Computed values

compound, symmetry, system, method, remark, result, experiment
Zr₂IBr₅, Amm2, "substitutional S on the I site, site fraction 1/4", DFT-LDA, doubtful, calculated widest gap in the density of states around E_F 0.369 eV, -
Ti₂LaKO₆, P4/mmm, -, WC, -, calculated widest gap in the density of states around E_F 1.832 eV; calculated E_gap (HOMO-LUMO) 1.832 eV, -
chalcopyrite CuAlS2, I-42d, "Pt substituting for Al, 1 in 8", HSE06 hybrid DFT, -, calculated widest gap in the density of states around E_F 1.950 eV; calculated E_gap (HOMO-LUMO) 0.000 eV; highest spin magnetic moment among all atomic sites 0.401 μB, "undoped CuAlS2 (chalcopyrite, I-42d): band gap = 3.5 eV (298 K)"
chalcopyrite zinc tin diphosphide, I4̄2d, "substitutional Hf on the Sn site, site fraction 1/8", HSE06 hybrid DFT, -, calculated widest gap in the density of states around E_F 1.787 eV; calculated E_gap (HOMO-LUMO) 1.787 eV, "undoped ZnSnP2 (I-42d): band gap = 1.66 eV (298 K, direct)"
ceria (cerium(IV) oxide), Fm3̄m, "substitutional C on the O site, x_C = 2.5%", r2SCAN meta-GGA, doubtful, calculated widest gap in the density of states around E_F 0.590 eV, undoped CeO2 (Fm-3m): band gap = 3.19 eV
Pb₅Mg₂S₄Se₃, R3m, "neutral Se self-interstitial, supercell of 42 atoms", HSEsol, -, calculated widest gap in the density of states around E_F 0.796 eV; calculated E_gap (HOMO-LUMO) 0.796 eV, -
GaAgMg₂Te₄, I4̄2m, -, ωB97X, -, calculated widest gap in the density of states around E_F 6.460 eV; calculated E_gap (HOMO-LUMO) 6.460 eV, -
RhLiRb₂H₆, P3̄m1, "neutral vacant Li site, supercell of 60 atoms", HSE06 hybrid DFT, -, calculated widest gap in the density of states around E_F 2.820 eV; calculated E_gap (HOMO-LUMO) 0.784 eV; total spin magnetic moment of the cell 1 μB; highest spin magnetic moment among all atomic sites 0.273 μB, -
TiGeO4, I41md, -, WC, -, calculated widest gap in the density of states around E_F 1.236 eV; calculated E_gap (HOMO-LUMO) 1.236 eV, -
Sn₄MgTe₅, C2/m, "neutral vacant Sn site (site 1 of 2), supercell of 30 atoms", B3PW91, -, calculated widest gap in the density of states around E_F 0.595 eV, -
ThCs₂H₂S₄, P1̄, "substitutional P on the S site (next to 2 Th), site fraction 1/16", GGA-PBEsol, -, calculated widest gap in the density of states around E_F 1.502 eV; calculated E_gap (HOMO-LUMO) 0.303 eV, -
germanium disulphide (GeS₂), Pc, "substitutional Sn on the Ge site (site 1 of 6), site fraction 1/12", HSE06 hybrid DFT, -, calculated widest gap in the density of states around E_F 3.386 eV; calculated E_gap (HOMO-LUMO) 3.386 eV, undoped GeS2 (phase not stated): band gap = 3.4 eV
CuCeCsS₃, Cmcm, "substitutional Pr on the Ce site, site fraction 1/6", GGA-PBEsol, -, calculated widest gap in the density of states around E_F 0.342 eV; calculated E_gap (HOMO-LUMO) 0.342 eV, -
ZnCdMgO₃, C2/m, "neutral Zn-on-Cd antisite defect, supercell of 36 atoms", vdW-DF3-opt1, -, calculated widest gap in the density of states around E_F 0.616 eV; calculated E_gap (HOMO-LUMO) 0.616 eV, -
Al₂Cs₂As₂O₉, P1̄, "substitutional Sb on the As site, site fraction 1/4", HSE03, -, calculated widest gap in the density of states around E_F 4.991 eV; calculated E_gap (HOMO-LUMO) 4.991 eV, -
CdNaSb, P4/nmm, "substitutional Hg on the Cd site, site fraction 1/8", HISS, -, calculated widest gap in the density of states around E_F 0.466 eV; calculated E_gap (HOMO-LUMO) 0.466 eV, -